Calculations on In2AsAlSb4 in Pm, No. 6 with TM yield a DOS within ~0.2 eV of EF of 0.072 states/eV per atom.

With LDA, we obtain for Pt3Cu in Cmmm a DOS within ~0.2 eV of EF of 0.785 states/eV per atom and a mean Fermi velocity ⟨vF⟩ of 5.248 10⁵ m/s.

With PBEsol, we obtain for PbSi4C2Ge3 in Imm2, No. 44 a DOS within ~0.2 eV of EF of 0.142 states/eV per atom, a G_Hill of 45.77 GPa, a VRH-averaged elastic modulus E of 117.2 GPa, a VRH Poisson's ratio of 0.281, a polycrystalline longitudinal elastic wave velocity vl of 5.363 km/s and a transverse elastic wave velocity in the polycrystal of 2.962 km/s.

Calculations on Pb2GeSi7 in R3m, No. 160 (constrained to the Sn2GeSi7 lattice) with AM05 yield a DOS within ~0.2 eV of EF of 0.110 states/eV per atom.

Calculations on Ti3TaC2N2 in I4/mmm, No. 139 with HISS yield a DOS within ~0.2 eV of EF of 0.265 states/eV per atom.

With PBEsol+SOC, we obtain for Ti2B in R-3m, No. 166 a DOS within ~0.2 eV of EF of 0.918 states/eV per atom.

With HSE06, we obtain for Mo5Nb3 in P4/mmm (on the lattice of Ta5Nb3) a DOS within ~0.2 eV of EF of 0.459 states/eV per atom.

With r2SCAN, we obtain for AgFrF5 in C2/m, No. 12 (+2% biaxial (010) strain at constant perpendicular cell length) a DOS within ~0.2 eV of EF of 0.075 states/eV per atom, an energy relative to the unstrained structure of 1.865 meV/atom and a mean in-plane normal stress in the tension-positive convention of 0.766 GPa.

With OFR2, we obtain for T′-phase lanthanum cuprate a DOS within ~0.2 eV of EF of 0.119 states/eV per atom.

With r2SCAN+D3(BJ), we obtain for NiPtS4 in C2/m, No. 12 a DOS within ~0.2 eV of EF of 0.269 states/eV per atom.

Calculations on Cu5AuPt2 in I4/mmm, No. 139 with HSE06 yield a DOS within ~0.2 eV of EF of 0.217 states/eV per atom.

With r2SCAN, we obtain for BaCdGe in P63/mmc a DOS within ~0.2 eV of EF of 0.127 states/eV per atom.